Simulation summary

- Na2GeS3 (P21/c), Ga substituting for Ge, 25% Ga: r2SCAN+rVV10 total magnetization of the cell 0.943 μB, largest on-site spin moment 0.308 μB
- Rb4BeP2, (11-20) film, about 9 Å thick (on the ordered crystal's own axes): HSEsol ionization potential 2.76 eV
- La2Cu3Ga6 (P31m, trigonal), neutral antisite Cu on the Ga sublattice (3-fold site), 33-atom cell: SOGGA density of states N(E) averaged over approximately EF ± 0.4 eV 0.536 states/eV per atom
- CaY2Te3, slab cut parallel to the (010) plane, about 9 Å thick, with Sr for the outermost Ca: DFT-LDA E_vac − EF 2.95 eV
- TiTa3O6 (R-3, rhombohedral): DD-PBE0 calculated maximum gap around the Fermi energy 1.094 eV, calculated energy gap between occupied and unoccupied states 1.094 eV
- LiRaFeF6 (P312, trigonal), (11-20) slab, 8.0 Å film: HSE06 hybrid DFT total magnetic moment per atom 0.56 μB/atom
- NaAlI4 (I-4, tetragonal), Ga substituting for Al, 1 in 8: r2SCAN meta-GGA substitution energy E_sub 0.84 eV
- CoPtNi2Si5 (P3m1, trigonal), Ge substituting for Si (site 5 of 5), 1 in 20: r2SCAN meta-GGA density of states N(E) averaged over approximately EF ± 0.4 eV 0.362 states/eV per atom
- Pd13Sn2 (P-1, triclinic), (010) slab, 11.9 Å film: HSEsol E_vac − EF 4.88 eV
- ordered TiTa0.75Nb0.25C2 (C2/m, monoclinic), P substituting for C (site 2 of 4), 12.5% P: HSEsol density of states N(E) averaged over approximately EF ± 0.4 eV 0.279 states/eV per atom
- TeAsCl (P6_3mc, hexagonal): PET-OMat-S+D3(BJ) (machine-learned potential) K0 28 GPa
- Nb2Sn2S7Se (P3m1), neutral S-on-Sn antisite (site 2 of 2), 36-atom cell, from the pure elements: r2SCAN meta-GGA (remark: doubtful: it includes the strain energy of another functional's geometry) ΔEf 2.99 eV